According to ωB97X-D3(BJ), gaseous GaBr3(thf)⁺ (doublet, cation of: tribromo(tetrahydrofuran)gallium) has a largest Br-Ga-O angle of 111 degrees.